DFT results

formula; system; theory; remark; ΔBE(In 3d) relative to the In mean in the defect-free film [eV]
amorphous InGaZnO4 with a low mass density of 5.24 g cm⁻³; "In atom (with a share of the trapped electrons; neighbours O at 2.10, 2.12, 2.16 and 2.27 Å; nearest metal In at 2.67 Å; 4.92 Å from the defect) at interstitial H (charge -1; as a hydroxyl; nearest metals Ga at 2.6 Å, In at 2.7 Å, In at 2.7 Å, In at 2.9 Å and Zn at 3.0 Å)"; r2SCAN ΔSCF; "not checked against measurements; a learned potential made the glass; metals trap two of the electrons, and in HSE06 such forms are almost never as stable as charge +1; includes a lasting rearrangement of the glass; without the cell's charged background, about 0.2 eV higher per unit of positive charge"; -0.57
amorphous form of In2O3; "In atom (neighbours O at 2.06, 2.11, 2.14 and 2.17 Å; H at 1.88 Å; nearest metal In at 3.17 Å; 1.88 Å from the defect) at an O vacancy holding two H (charge +2; as one H on metal and a hydroxyl; the missing O was bonded to 4 In; nearest metals In at 2.1 Å, In at 2.5 Å, In at 2.8 Å, In at 2.9 Å and In at 3.5 Å)"; r2SCAN ΔSCF; "not checked against measurements; a learned potential made the glass; without the cell's charged background, about 0.2 eV higher per unit of positive charge"; 0.33